We ran r2SCAN on r2SCAN+rVV10 geometries on an F atom (bonded to N; one of 3 alike) of intact adsorbed NF3 on clean m-ZrO2(-111) (coverage 0.75 per nm²) (remark: at best metastable, as a reacted form is lower; less sure, as electrons probably drifted into a level that the hole pulls down) and found that its Bader atomic charge q(F) in the core-hole final state, hole charge counted is 0.20 e and its adsorbate's uptake of Bader electrons in response to core ionisation (overstates the charge transfer) is 0.32. When F trapped at a vacancy in Pd (Fm-3m) (F next to 12 Pd) is calculated with DFT-r2SCAN (remark: run without spin, though r2SCAN would give the crystal moments), the Bader charge on F is -0.68 e and the volume of the F atom's Bader basin is 10.4 Å³. When an F atom (bonded to Zn of the surface; accepting 2 H bonds from O) of reacted NF3 (split into NO (with O from the slab, on O) and 3 × F (on Zn)) on hydroxyl-covered wurtzite-type ZnO(0001) bearing 5.6 bridge-bonded OH groups per square nanometer (coverage 0.92 per nm²) is calculated with r2SCAN on r2SCAN+rVV10 geometries (remark: the slab has an unscreened polarization field; other products may be lower), the ground-state Bader charge of F is -0.79 e, the Bader atomic charge q(F) in the core-hole final state, hole charge counted is -0.02 e and the adsorbate's uptake of Bader electrons in response to core ionisation (overstates the charge transfer) is 0.19. We ran r2SCAN on r2SCAN+rVV10 geometries on an F atom (bonded to 3 W of the surface) of reacted MoF6 (split into F5Mo (on O and W) and F (on W)) on W(110), with half a layer of O in threefold hollows (2×1) (coverage 0.88 per nm²) (remark: other products may be lower) and found that its ground-state Bader charge of F is -0.71 e, its Bader atomic charge q(F) in the core-hole final state, hole charge counted is -0.06 e and its adsorbate's uptake of Bader electrons in response to core ionisation (overstates the charge transfer) is 0.41.